{"formula": "the reaction HfH(cyclo[CCHCHCHCH])Cp(NH)* → Hf(cyclo[CCHCHCHCH])Cp(NH)* + H* on Hf/N-terminated HfN(100)", "xc": "rev-vdW-DF2", "length of the breaking Hf-H bond in the transition state [angstrom]": 3.33, "ν_imag of the transition state (magnitude, slab frozen) [cm⁻¹]": 215, "net Bader charge of the adsorbate at the transition state [e]": -1.54, "zero-point energy correction to the forward activation energy [eV]": -0.07}